Computed values

When the reaction [C4H10O3P]H* + Hf(NEtMe)4 → [C4H10O3P]Hf(NEtMe)3* + HNEtMe (Hf(NEtMe)4 = tetrakis(ethylmethylamido)hafnium) at a full inhibitor layer of butylphosphonic acid (bound by BuPO3H2 + OH* → PC4H10O3* + H2O; 3.3 per nm²) on a-HfO2 with a surface OH coverage of 6.7 per nm² (1.19 nm² supercell, gas pressure 10 Pa) is calculated with transition-state theory on HSE06-D3(BJ)//r²SCAN+rVV10 (remark: not checked against measurements; from a constrained structure, not a true saddle; one patch of a glass that a learned potential made; with estimated vibrations), the log10 of the net rate per site in s⁻¹, ignoring competing reactions (150 °C) is -4.6, the log10 of the net rate per site in s⁻¹, ignoring competing reactions (250 °C) is -5.1 and the log10 of the net rate per site in s⁻¹, ignoring competing reactions (350 °C) is -5.4.

We ran transition-state theory on r²SCAN+rVV10 on the reaction O-H* + HfCp2Cl2 → O-Hf(C5H5)2Cl* + HCl (HfCp2Cl2 = dichlorobis(cyclopentadienyl)hafnium) at a full inhibitor layer of bis(dimethylamino)dimethylsilane (bound by SiMe2(NMe2)2 + H* → SiC4H12N* + C2H7N; 2.1 per nm²) on a-SiO2 with a surface OH coverage of 4.1 per nm² (1.45 nm² supercell, gas pressure 10 Pa) (remark: not checked against measurements; an unconfirmed saddle; one patch of a glass that a learned potential made; the slab has a lower form; with estimated vibrations) and found that its log10 of the net rate per site in s⁻¹, ignoring competing reactions (150 °C) is -13.1, its log10 of the net rate per site in s⁻¹, ignoring competing reactions (250 °C) is -11.2 and its log10 of the net rate per site in s⁻¹, ignoring competing reactions (350 °C) is -9.9.